Simulation summary

Calculations on SiH [#164] ((0001) biaxial strain, ε = -3%) with r2SCAN+D3(BJ) yield a lowest Γ-point phonon frequency excluding acoustic modes (imaginary reported as negative) of 421.4 cm⁻¹.